Q: What does PET-OMat-S+D3(BJ) (machine-learned potential) give for monoclinic MoW2Se3Te3 (space group Cm)?
A: The bulk modulus is 56 GPa.